Q: What does r2SCAN+rVV10 give for PoCl [No. 12]?
A: The first-neighbor distance r(Po–Cl) is 2.56 Å.

Task: estimate the r2SCAN+U result for Ba$_{2}$Ti$_{2}$F$_{11}$ [No. 154].
Answer: titanium electric field gradient (V$_{zz}$) -3.02 ×10²¹ V/m², EFG asymmetry (Ti) 0.96, magnitude of e²qQ/h at the Ti site 18.0 MHz and highest pure quadrupole resonance frequency of titanium 3.49 MHz

Q: What does r²SCAN give for Y$_{2}$Ni$_{4}$PtGe$_{3}$ [No. 115]?
A: The enthalpy of formation is -0.68 eV/atom.

Task: estimate the r²SCAN result for spinel HgCr$_{2}$S$_{4}$.
Answer: mean Bader effective charge Q$_{B}$ of Hg 0.61 e, mean Bader effective charge Q$_{B}$ of Cr 1.42 e and mean Bader effective charge Q$_{B}$ of S -0.87 e

Task: estimate the r²SCAN result for SrMgInSn$_{2}$ [No. 119].
Answer: absorption cross section per unit volume of a small sphere in water from 400 to 700 nm 9.6 μm²/μm³ and absorption cross section per unit volume of a small sphere in water from 700 to 1350 nm 4.9 μm²/μm³

Task: estimate the r²SCAN result for PrCr$_{2}$Si$_{2}$C [No. 123].
Answer: absorptive part ε$_{2}$ of the interband dielectric function averaged from 800 to 2500 nm 34

Q: What does r²SCAN give for NiRhZn2 [Fm-3m]?
A: The enthalpy of formation is -0.37 eV/atom.

Q: What does r²SCAN give for Mg2Pt9Ge [P4/mmm]?
A: The Fermi-level density of states is 0.73 per eV per atom.